Simulation summary

compound & symmetry & system & functional & transition-state energy for H2 dissociation (MLIP energies and geometries) [eV] & adsorption energy of intact H2 from a machine-learned potential, with geometries optimized by the same potential [eV] & E_ads(dissociated H2, adjacent fragments, MLIP//MLIP) [eV] \\
\hline
Ti3Sn2C2 & P-3m1 & (0001) surface & PET-MAD & 0.99 & -0.12 & 0.28 \\
Al7Zn2V3 & No. 123 & (001) face & PET-MAD & -0.33 & -0.59 & -0.84 \\